Calculated properties

AlMnSi (I4mm) by DFT-r2SCAN -> r2SCAN Boltzmann-transport lattice thermal conductivity κl along the best-conducting direction at 300 K 37.36 W/mK
Gd3Tl7 (Cmmm) by r2SCAN, with independent particles -> film k at 193 nm 1.91, thin-film refractive index (n) at λ = 193 nm 0.81, thickness needed to block 193 nm light to OD 3 60 nm
PdCa3 (Pnma) by DFT-r2SCAN -> theoretical Eg 0.00 eV
Ac4P3Se (Cmmm) by DFT-r2SCAN -> magnetization M 0.00 Bohr magnetons per atom